Crystal	Case	Functional	Remark	Transition level above valence band of amorphous In2O3 (+1/0) [eV]	Transition level above valence band of amorphous In2O3 (0/-1) [eV]	Transition level above valence band of amorphous In2O3 (0/-2) [eV]
an O vacancy with 2 N in place of 2 O beside it near the interface of amorphous HfO2 on amorphous In2O3	0.6 Å into the amorphous In2O3 from interface 1	TASK	one site in one model; one charge is only metastable; the glass itself may hold the carrier; includes a wider rearrangement of the stack; the same calculation in HSE06 missed its lab check	2.04	2.91	2.54